non-crystalline HfO2 carrying 6.7 OH per nm² of surface, N atom (bonded to 2 C and Mo, and to Hf of the surface) of intact adsorbed Mo(NMe2)4, at a coverage of 0.84/nm²; r2SCAN on r2SCAN+rVV10 geometries (remark: one small patch, and a learned potential made the glass; a lower magnetic state wasn't used; at best metastable, as a reacted form is lower); Bader effective charge of nitrogen in the ground state -1.22 e; net Bader charge of the core-ionized nitrogen atom, core-hole charge included -1.18 e; ΔN_Bader of the adsorbate (core-hole state minus ground state, overestimates charge transfer) 0.18
cyclo[CH(SiI3)CHCHCHCH] on Mo/Si-terminated (110)-oriented tetragonal MoSi2; RPBE//rev-vdW-DF2 (remark: the same calculation in rev-vdW-DF2 missed its lab check; some starts fell apart, so it may be short-lived); E_ads (negative if bound) -1.17 eV; reaction energy of formation from gaseous HI, SiH4, CH4 and H2 3.70 eV
H-adsorbed NbN(100) (θ = 15.5 H/nm², initially adsorbate-free surface), removal of one surface atom as NbH(g), A = 0.78 nm² per surface cell; rev-vdW-DF2//r2SCAN+rVV10 (remark: not checked against measurements; a rebuilt layer, which a real surface needn't reach; an upper bound); energy cost of removal at the easiest site found, with any ligands abstracted from the surface 9.00 eV
GeO2 glass, one HF molecule, static geometry at the minimum-energy site of one simulation cell, centre 2.54 Å from the closest atom of the guest-free glass, closest contact H···O = 1.59 Å; r2SCAN+rVV10 (remark: a learned potential made the glass); net Bader charge on the molecule -0.04 e; intramolecular bond length 0.971 Å; max. atomic displ. (host atoms) 0.35 Å; energy cost of deforming the glass 0.17 eV
cubic O3SrTi, Pt substituting for Sr; DD-RSH-CAM (remark: not converged with the cell's size; spin-orbit coupling matters here, and is left out; less sure for a partly filled d or f shell; an unsure finite-size correction; the carriers may be the host's own; a charge may not be stable); (6+/5+) transition level above the valence band 0.58 eV; (6+/5+) transition level below the conduction band 3.69 eV
short-circuited TiN(111)/Hf0.5Zr0.5O2(001)/TiN(111) capacitor with a polar Pca2_1 film and Ti-terminated electrodes, 8 cation planes thick, ordered alloy, rock-salt TiN strained to fit the film, abrupt single-domain model, polarization counted from cubic fluorite, with Ta in place of all the outermost cations and 1/2 O added for each outermost cation at its top interface, polarized toward the top interface, at the interface that the polarization points away from; r2SCAN+rVV10 (remark: not checked against measurements); 2D density of Hf(film)···Ti(electrode) close contacts 13.9 per nm²; shortest contact distance between film Hf and electrode Ti atoms 2.94 Å; mean contact distance between the film's hafnium and the electrode's titanium atoms 3.47 Å
bare Ni(111), ordered monolayer of the phosphonic acid C2H7O3P (R-PO(OH)2 → RPO3H* + ½ H2, R = ethyl), 3.85 molecules per nm², 1 per cell; rev-vdW-DF2 (remark: this kind of calculation missed its lab check; such changes were mostly too negative); overlayer-induced change in work function ΔW -1.15 eV
gaseous Fe2(acac)3(hfac)2, from the P-1 polymorph, 2 formula units per primitive cell, treated with an ordered model of its disorder; r2SCAN on an unrelaxed geometry taken from a crystal; relative energy of the S = 7/2 state with respect to the S = 9/2 state 79 kJ mol⁻¹; relative energy of the S = 3/2 state with respect to the S = 9/2 state 186 kJ mol⁻¹; relative energy of the S = 5/2 state with respect to the S = 9/2 state 188 kJ mol⁻¹; energy of the broken-symmetry S = 1/2 state relative to the S = 9/2 state 189.0 kJ/mol
HCl-loaded (6.1 per nm²) GaN(10-10) with one OH bound to each top Ga and one H bound to each top N, A = 0.99 nm² per surface cell; r2SCAN+rVV10 (remark: a rebuilt layer, which a real surface needn't reach); broken backbonds per supercell 6
O2Ru (P4_2/mnm), Cl bound to the O vacancy, Cl coordinated by 3 Ru and 5 O, vacancy formation energy included, Cl referenced to Cl2 gas and removed O to elemental O; DFT-r2SCAN (remark: not checked against measurements; run without spin, though r2SCAN would give the crystal moments); solution energy without ZPE correction 2.73 eV; zero-point-corrected energy of solution ΔE_sol 2.78 eV
Sn_6 cluster on monolayer WS2, best structure from the search, no reaction with the substrate; HSE06+D3(BJ)//r2SCAN+rVV10 (remark: the same calculation in r2SCAN+rVV10 missed its lab check); binding energy per atom relative to isolated adatoms (positive = bound) 1.65 eV; E_b/n relative to isolated gas-phase atoms (positive = bound) 2.86 eV; dissociation energy into adsorbed 4-atom and 2-atom clusters 2.44 eV
Ga2O3 in the amorphous phase, O atom (neighbours Ga at 1.85 Å (which has 4 O), Ga at 1.87 Å (4 O), Ga at 1.93 Å (4 O)), sample 6, generated by quenching, no defect introduced, smeared by 1 eV, energy axis anchored to the peak position measured for ZnO; LAK with a full core hole on r2SCAN geometries (remark: not checked against measurements; a learned potential made the glass); O K-edge XAS peak cross-section (1st of 3 peaks) 1.11 Mb; O K-edge absorption cross section at the 2nd of 3 peaks 1.36 Mb; absolute height of the 3rd of 3 oxygen K-edge absorption peaks 0.49 Mb
dissociation of adsorbed HCHO into adsorbed HCO and H on CH3-precovered Ru(0001) (5.9 CH3 per nm²), lateral cell area: 1.02 nm²; harmonic transition-state theory on r2SCAN+rVV10//rev-vdW-DF2 (remark: the same calculation in rev-vdW-DF2 missed its lab check on clean surfaces' barriers; an adsorbed state may be short-lived); log10 of the reverse rate coefficient in s⁻¹ per surface site at 300 °C, for unit coverages of the reacting species 6.8
diamond cubic Si (Fd-3m), S on Si's site next to Zn on Si's site, in its lowest form at each charge; DFT-HSE06 (remark: a charge isn't stable at this strain); formation energy relative to the unstrained crystal at +2% biaxial strain in the (001) plane, most stable orientation, defect charge +1, Fermi energy at the valence band edge 41 meV
hydrogenated amorphous silicon carbide (a-SiC:H, 42 at.% H, Si40C44H60 cell), reaction Si-C + H2S → Si-SH + H-C of one molecule with one Si-C bond, typical site, 1.9 Å Si–C bond between the attacked Si (bonded to 4 C) and the leaving C (bonded to 2 H and 2 Si, at 106°, 108° and 109° to the bond), encounter complex before reaction; r2SCAN+rVV10 (remark: the glass is a bond-switching model); Bader charge on Si at the site of attack 2.76 e; Bader charge of the leaving carbon -1.39 e; net atomic charge of the molecule's S from Bader analysis 0.04 e; AIM charge on the hydrogen atom being transferred -0.02 e
an adlayer of atomic F on Ir(100), 1.19 nm² cell; rev-vdW-DF2; WF at 0.8 per nm² 5.92 eV; mean atoms-in-molecules (Bader) net charge per adsorbate at 0.8 per square nanometre -0.59 e; WF at 2.5 per nm² 6.09 eV; mean atoms-in-molecules (Bader) net charge per adsorbate at 2.5 per square nanometre -0.57 e; WF at 5.0 per nm² 6.31 eV; mean atoms-in-molecules (Bader) net charge per adsorbate at 5.0 per square nanometre -0.56 e
reaction Rh(acac)3* → Rh(CH3C(O)CHC(CH2)O)(acac)2* + H* on Rh(111) precovered with 11.4 Al per nm², 1.57 nm² cell, acac: acetylacetonate; harmonic transition-state theory on optB88-vdW//rev-vdW-DF2 (remark: the same calculation in rev-vdW-DF2 missed its lab check on clean surfaces' barriers; the surface itself rearranges; the layer has a lower arrangement that the search missed; the search may have missed a lower arrangement of the layer; may be too fast, as any rise to the separated fragments isn't counted); log10 of the forward rate coefficient in s⁻¹ at 200 °C 5.3; log10 of the forward rate coefficient in s⁻¹ at 300 °C 6.5; log10 of the forward rate coefficient in s⁻¹ at 400 °C 7.4
antipolar orthorhombic (Pbca) ZrO2 co-doped with 6.25 cat.% La and 3.12 cat.% Mo, cell and ions relaxed to zero stress, single Zr29La2MoO64 SQS cell; DFT-PBEsol (remark: not checked against measurements); calculated band-gap energy (counting any defect levels) 1.96 eV
CTi (Fm-3m), S at an interstitial site, S on the C site with the host atom pushed off it, p(H2S) = p(H2) = 1 bar, assuming no compound formation; r2SCAN+rVV10 on rescaled r2SCAN geometries (remark: not checked against measurements; the lowest interstitial has a host atom off its site, which may take a high barrier to reach; in the undisturbed crystal it would dissolve less, bind to vacancies much more strongly and perhaps move faster); log10 of the equilibrium concentration of dissolved S in atoms per host atom at 100 °C -44.2; log10 of the equilibrium concentration of dissolved S in atoms per host atom at 400 °C -25.3; log10 of the equilibrium concentration of dissolved S in atoms per host atom at 800 °C -16.4
first intermediate in the aqueous cleavage of the Si-N bond of SiH(OH)2-NHSiH3 (a cluster model of silicon nitride) by HO2⁻ (keeping its O-O bond), 3 further explicit waters, etchant at 1 mol/L, associative path; at this point: adduct; B3LYP-D4/C-PCM; silicon–nitrogen separation along the bond to the leaving group 1.762 Å
amorphous phase of Ti36Si54N10, quenched from the melt; DFT-PBEsol (remark: a learned potential made the glass); N(E_F) 0.51 states/(eV atom)
Ni(CH3N(CH3)CH2CHN(CH3)CH3)Cl2(ad) → NiCl2(ad) + CH3N(CH3)CH2CHN(CH3)CH3(ad) on NiAl(100) (Al-terminated); optB88-vdW//rev-vdW-DF2 (remark: this method puts whole depositions too far uphill); ΔE of reaction with adsorbates at infinite separation -0.28 eV
the reaction ScCl3* + H* → ScCl2* + HCl* on Sc/Si-terminated ScSi(010) (axes c < a < b); r2SCAN+rVV10//rev-vdW-DF2 (remark: the same calculation in rev-vdW-DF2 missed its lab check; freeing the products takes more than this barrier; the path's real top is probably higher; only an estimate, as no saddle converged; a reactant or product has no intact minimum); E_a relative to separately adsorbed reactants 3.18 eV
SiO2-covered Si(001) strained by 1.5% in biaxial compression, O atom (bonded to 2 Si at 1.60 to 1.71 Å with an angle of 140°; 3.0 Å from the defect's centre; 1.8 Å into the amorphous SiO2 from the interface) at interstitial O (charge -1; spin moment 1 μB; 4.1 Å into the amorphous SiO2 from the interface) in a stack; HSE06 ΔSCF (remark: atoms' shifts narrowly missed their lab check; one small model of the interface; the mean of any spin-split line; includes a wider rearrangement of the stack; atoms move off their sites; a lower structure may be missing; not converged with the cell's size); O 1s chemical shift relative to the same atom in the absence of the defect -1.79 eV
amorphous SiO2 surface carrying 4.1 × 10¹⁴ OH/cm², band of the Si-O stretch of OH bonded to Si (mixed with the bend of OH bonded to Si; motion of the slab's own bonds; the higher in wavenumber of 2 such; one mode per cell) at the reacting site after the step O-H* + SiMe3(OMe) → O-SiMe2(OMe)* + CH4, A_cell = 1.5 nm²; r2SCAN+rVV10 (remark: one small patch, and a learned potential made the glass; the product may have lower forms); average length of the stretching bonds 1.598 Å; bond-parallel Cartesian force constant k_∥ between the two bonded atoms 31.4 eV/Å²; participation of the named motion in the band 63 %
product complex of the gas-phase reaction Hf(CH3)2Cp2 + Si(NH2)4 → Hf(CH3)2(NH2)Cp + Si(NH2)3(cyclo[CHCHCHCHCH]), singlet; second reactant: a molecular model of an amino group; surface modeled: silicon nitride; ωB97X-D3(BJ); d(Si–C) for the bond formed by the reaction 1.90 Å; MBO of the Si–C bond that forms in the reaction 0.96
β-Si3N4(0001) with 6.0 NH2 and 6.0 NH per nm², band of the scissor of NH2 bonded to Si (5 modes per cell) at the reacting site before the step Ru(dmbd)(CO)3 → Ru(dmbd)(CO)2* + CO (dmbd = 2,3-dimethylbutadiene), 1.5 nm² cell; r2SCAN+rVV10 (remark: not checked against measurements); infrared band strength per cell for out-of-plane polarisation 160 km/mol
a-In–Ga–Zn–O with cation ratio In:Ga:Zn = 3:1:2, O atom (bonded to 3 In and 1 Zn; 2.90 Å from the defect) at an O vacancy with one H 4.0 Å away (charge -1; as H on metal; the missing O was bonded to 2 In and 2 Zn; the metals nearest to the vacant site are In at 1.3 Å, In at 1.7 Å, In at 2.8 Å, Zn at 3.8 Å and Ga at 3.8 Å); HSE06 on r2SCAN geometries (remark: such values missed their lab check; a learned potential made the glass; metals trap two of the electrons, and in HSE06 such forms are almost never as stable as charge +1; the sign means little, as η is near 1); nuclear quadrupole coupling constant C_Q of ¹⁷O 3.44 MHz
Rh(CH2CHCH2)(CO)2* dissociation to Rh(CH2CHCH)(CO)2* and H* on the Al/Rh-terminated RhAl(110) surface with 15.8 preadsorbed Rh atoms per nm², lateral cell area: 1.01 nm²; harmonic transition-state theory on r2SCAN+rVV10//rev-vdW-DF2 (remark: the same calculation in rev-vdW-DF2 missed its lab check on clean surfaces' barriers; may be too fast, as any rise to the separated fragments isn't counted); reactive sticking coefficient at 300 °C (log10) 0.0
Si2N2O (Cmc21), Fe on Si's site, net spin 4 μB at charge 0 and 5 μB at charge -1; DD-r2SCAN (remark: from an extrapolated curve; such barriers missed their lab check, and real ones can be far lower); classical h⁺ capture barrier (CCD curve crossing, q_initial = -1) 0.26 eV
amorphous In-Ga-Zn oxide (In:Ga:Zn = 1:2:1), O atom (bonded to 3 Ga; to 3 Ga and 1 Zn without the defect; 2.93 Å from the defect) at interstitial H (charge -1; as H on metal; nearest metals Ga at 1.5 Å, Zn at 2.3 Å, Ga at 3.1 Å, Ga at 3.2 Å and Ga at 3.2 Å); DFT-r2SCAN (remark: such values missed their lab check; a learned potential made the glass; usually not the lowest form at this charge); nuclear quadrupole coupling constant C_Q of ¹⁷O 4.76 MHz; EFG asymmetry parameter η 0.27
Mo(110) (clean), band of the Mo-N stretch of N bonded to two C and two Mo (mixed with the skeletal bend at N bonded to two C and two Mo; one mode per cell) at the reacting site after the step NMe2* → MeN=CH2* + H* (earlier: NMe2 is adsorbed alone), A_cell = 1.1 nm²; r2SCAN+rVV10 (remark: not checked against measurements; the product may have lower forms); infrared band strength per cell for out-of-plane polarisation 0.1 km/mol